## ZrPo [P6$_3$/mmc, No. 194]
DFT (LDA) results
remark: doubtful
mean Fermi velocity: 3.255 10⁵ m/s

## LuVNO [P4/mmm, No. 123], (001) biaxial strain, ε = +4.5%
TASK results
computed band gap: 1.23 eV

## Ti$_2$WRuN$_4$ [P-6m2, No. 187]
RPA@r2SCAN results
formation energy: -0.66 eV/atom

## Eu$_2$H$_3$F [P-3m1, No. 164]
M06-SX results
largest spin moment on one atom: 6.789 μB

## ZrNb3Fe [R3m]
PET-OMat-S (machine-learned potential) results
remark: without LO-TO splitting
highest zone-center phonon: 214 cm-1

## ScIn3AlN5 [Imm2], +2% biaxial strain in the (001) plane
r2SCAN+SOC results
volume: 14.3 Å³/atom

## C$_4$H$_8$N$_2$OS [P2$_1$/c, No. 14], P = 4 GPa
PET-OMAD-S+D3(BJ) (machine-learned potential) results
lowest optical phonon at the zone centre (negative if imaginary): 66.51 cm⁻¹

## CdHg$_2$ZnTe$_4$ [R3m, No. 160]
DFT-PBEsol results
remark: without LO-TO splitting
highest zone-center phonon: 179 cm-1

## C$_4$H$_6$N$_4$O$_3$S$_2$ [P-1, No. 2], -1.5% equibiaxial strain in (100), other strain components zero
r2SCAN+D3(BJ) results
mean distance to the nearest neighbour: 1.223 Å
shortest distance from H to its first shell of neighbours: 1.021 Å
longest distance from H to its first shell of neighbours: 1.093 Å

## Cd$_5$HgSe$_3$Te$_3$ [P3m1, No. 156]
MN12-SX results
computed band gap: 0.62 eV

## Ni8As2P [C2/m]
DFT-r2SCAN results
formation energy: -0.27 eV/atom

## Pd3Al [Pm-3m]
DFT-r2SCAN results
density: 9.881 g/cm³
mean distance to the nearest neighbour: 2.740 Å
lattice constant a: 3.875 Å
mean distance from the Al site to its 12 nearest neighbours: 2.740 Å

## V$_8$CrRe [C2/m, No. 12]
DFT-HSE06 results
remark: doubtful: it relaxed to a cell whose proportions differ from the given one's by over 8%
formation energy: -0.06 eV/atom

## PtFe$_5$ [C2/m, No. 12], FM
DFT-r2SCAN results
magnetic moment: 2.45 μB/atom

## HfScCu$_2$Si$_2$ [P2$_1$/m, No. 11], (100) biaxial strain, ε = -1.2%
DFT-r2SCAN results
lattice constant a: 6.529 Å
lattice constant b: 3.879 Å
lattice constant c: 7.115 Å
density: 7.496 g/cm³
mean distance to the nearest neighbour: 2.477 Å
shortest distance from Cu to its first shell of neighbours: 2.339 Å

## Mg$_2$Pb$_5$S$_5$Se$_2$ [Cm, No. 8], fixed Mg$_2$Cd$_5$S$_5$Se$_2$ cell
DFT-PBEsol results
computed band gap: 0.72 eV

## PdCo$_2$Sn$_4$ [R-3m, No. 166]
DFT-r2SCAN results
volume: 18.8 Å³/atom

## Hf$_2$Cu$_2$PbSiAs$_2$ [P-4m2, No. 115]
DFT-r2SCAN results
elastic constant C33: 174.2 GPa
elastic constant C44: 57.02 GPa
Poisson's ratio (Hill average): 0.274
longitudinal speed of sound in a polycrystal: 4.459 km/s
transverse speed of sound in a polycrystal: 2.488 km/s
elastic Debye temperature: 318.7 K

## C10H10O4S2 [P-1], at 2 GPa
SCAN results
electron effective mass: 1.46 m_e

## Ti$_2$TaW$_6$ [C2/m, No. 12]
PET-OMat-S (machine-learned potential) results
shear modulus (Hill average): 70.11 GPa
Young's modulus (Hill average): 190.9 GPa
Poisson's ratio (Hill average): 0.362
longitudinal speed of sound in a polycrystal: 4.558 km/s
transverse speed of sound in a polycrystal: 2.121 km/s
elastic Debye temperature: 280.3 K

## CaPd$_4$O$_8$ [R-3m, No. 166], +3% equibiaxial strain in (0001), other strain components zero
DFT-r2SCAN results
remark: doubtful: the average over energy may be far from the value at the Fermi level itself, and can even change the other way
density of states within about 0.4 eV of the Fermi level: 0.689 states/eV per atom

## Se2F [C2/m]
rev-vdW-DF2 results
remark: doubtful: the smearing may have much effect on the result
shear modulus (Hill average): 11.74 GPa
Young's modulus (Hill average): 30.75 GPa

## Zr$_2$Sn$_2$S$_5$Se$_3$ [P3m1, No. 156], P = 2 GPa
optB88-vdW results
computed band gap: 0.49 eV

## Au$_3$NiIn$_2$ [P3m1, No. 156]
PBEsol+DMFT results
largest lasting moment of a d shell in the paramagnet: 0.179 μB
largest instantaneous moment of a d shell: 0.994 μB
mass enhancement of the quasiparticles: 1.354

## Pd$_3$Ag [Cmmm, No. 65]
DFT-PBEsol results
bulk modulus: 180 GPa

## Rh$_3$Ni$_7$ [C2/m, No. 12], +2% equibiaxial strain in (100), other strain components zero
DFT-PBEsol results
mean distance to the nearest neighbour: 2.512 Å
shortest distance from Rh to its first shell of neighbours: 2.518 Å
longest distance from Rh to its first shell of neighbours: 2.618 Å

## Co6RhNi [Pmm2]
DFT-PBEsol results
density of states within about 0.2 eV of the Fermi level: 0.999 states/eV per atom
spin polarisation near the Fermi level: -44.49 %
largest spin moment on one atom: 1.692 μB

## AgAlS$_2$ [P3m1, No. 156], [1-100]–[0001] shear strain: +1.5%
DFT (LDA) results
remark: doubtful
electron effective mass: 0.36 m_e

## AgAu$_3$O$_4$ [P-1, No. 2], 43% unlike-species pairs, P-1 ordering
DFT-PBEsol results
density of states within about 0.4 eV of the Fermi level: 0.372 states/eV per atom
energy relative to the P-1 order with 46% unlike pairs: -0.556 meV/atom

## HfRh5 [Cmmm]
PET-OMat-S (machine-learned potential) results
formation energy: -0.46 eV/atom

## Co$_2$Pt$_3$Ni$_3$ [Cm, No. 8]
DFT-r2SCAN results
volume: 12.7 Å³/atom

## Hf$_2$IrGe$_2$ [P4/mbm, No. 127], fixed Ta$_2$IrGe$_2$ cell
BEEF-vdW results
density of states within about 0.2 eV of the Fermi level: 0.455 states/eV per atom